First-principles data

With MACE-MPA-0+D3(BJ) (machine-learned potential), we obtain for BiSbSe2Te (space group R3m) a V/N of 29.1 Å3/atom.

With revPBE, we obtain for a FeSi-type CoSi(0 0 1) slab (t_film = 8.9 Å) an E_vac − E_F of 4.41 eV. In the lab, CoSi (P213) shows a work function of 4.87 eV (polycrystal).

Calculations on a neutral N vacancy (site 5 of 6) in In2GaN3 (space group P3m1) (36-atom cell, from the pure elements) with PBE+D3(BJ) (remark: doubtful: it includes the strain energy of another functional's geometry) yield a formation energy of 1.28 eV.

Calculations on a 2D sheet of HfS2Se2Sn (space group P2/m) (2L) with DFT-LDA (remark: doubtful) yield an E_vac − E_F of 6.35 eV.

Calculations on ordered CdSe0.75S0.25 (space group P-43m) with DFT (PBEsol) yield a mixing energy relative to CdS and CdSe in the F-43m structure of 4.109 meV per atom.

With r2SCAN meta-GGA, we obtain for N3NbTa2 (space group P3) an a of 5.208 Å and a lattice constant c of 5.818 Å.

Calculations on Hf2Ti2VN5 (space group Imm2) with r2SCAN meta-GGA (remark: doubtful) yield a maximum spin magnetic moment on a single atom of 1.460 μB.

Calculations on Ge5S2Te3 (space group Cm) with PET-MAD-S 1.6 (machine-learned potential) yield a min. optical phonon freq. at Γ (imag. as negative) of 39.58 cm-1.

Calculations on VMn (space group Pm-3m) with DFT-LDA yield a DOS near E_F (about ±0.2 eV) of 0.344 states/eV per atom and an average electron speed at the Fermi level of 5.427 10⁵ m/s.

Calculations on an ordered Sn0.25Si0.75(1 0 0) slab (space group Pmn21) (H-capped slab of thickness 8.1 Å) with WC yield a theoretical electronic band gap of 1.10 eV.

With rev-vdW-DF2, we obtain for a 2D sheet of ordered Sn0.75Ge0.25S2 (space group P2/m) (2L) a theoretical electronic band gap of 1.13 eV.

Calculations on rock-salt ClNa (space group Fm-3m) with BLYP yield a mean electronic dielectric constant ε_∞ of 2.486, a directionally averaged long-wavelength refractive index of 1.577 and a signed birefringence (n_ε − n_ω) of 0.000. As measured, it has an electronic permittivity of 2.25 (ClNa structure, square of refractive index) and a refractive index of 1.54 (visible).

Calculations on a w-AlN(10-10) slab (t_film = 8.1 Å) with DFT (PBEsol) yield a VBM depth below vacuum of 5.71 eV. In experiments on AlN (P63mc), the ionisation energy is 9.5 eV (air-exposed epitaxial film, unchanged after sputter and anneal, synchrotron ARUPS).

Calculations on BePS4Y3 (space group P-43m) with DFT (PBE) yield an a of 5.872 Å.

Calculations on a 2D sheet of ordered AlTa0.5Nb0.5Te4 with r2SCAN meta-GGA (remark: doubtful: it includes the strain energy of another functional's geometry) yield an E_mix (reference: AlNbTe4 and AlTaTe4 sheets of the same type) of -0.152 meV per atom.

With PBE0@PBE, we obtain for a ferroelectric LiO3Ta(11-20) slab (t_film = 7.7 Å) a CBM depth below vacuum of 2.93 eV.

Calculations on Cr_Ta in TaTe4Zr (space group P-3m1) (1/4 substitution) with rev-vdW-DF2 yield an a of 3.812 Å, a lattice constant c of 13.36 Å, an average nearest-neighbor distance at the 6-coordinate dopant site of 2.750 Å and an atomic volume change ΔΩ/Ω_0 of -0.013 %.

Calculations on ordered LiTa0.5Nb0.5O3 (space group R3) with r2SCAN meta-GGA yield a bulk modulus B_0 of 125 GPa.

Calculations on a 2D sheet of B2CSe with r2SCAN+rVV10 (remark: doubtful) yield a CBM depth below vacuum of 3.48 eV.

With DFT-LDA, we obtain for a neutral O interstitial in beta-Nb2N (space group P-31m) (27-atom cell, N-rich) (remark: doubtful: it includes the strain energy of another functional's geometry) a formation energy of -2.44 eV.

Calculations on a (001)-oriented slab of MoPt2 (thickness t ≈ 12 Å) with SCAN yield a DOS near E_F (about ±0.2 eV) of 0.772 states/eV per atom.

Calculations on a NiAs-type CrSb(10-10) slab (t_film = 10.4 Å) with DFT (PBE) yield a net spin moment of 1.48 μB/atom.

Calculations on HfO4W (space group Cmmm) with CHGNet 0.3.0 (machine-learned potential) (remark: doubtful: it relaxed to a cell whose proportions differ from the given one's by over 8%) yield a V/N of 12.7 Å3/atom.

Calculations on an ordered Cd0.4Zn0.6S0.6Te0.4(11-20) slab (space group R3m) (t_film = 4.1 Å) with DFT (PBEsol) yield a mean nearest-neighbor separation of 2.353 Å, a film thickness t from the outermost nuclear positions of 3.191 Å and a minimum distance between any two atoms of 2.239 Å.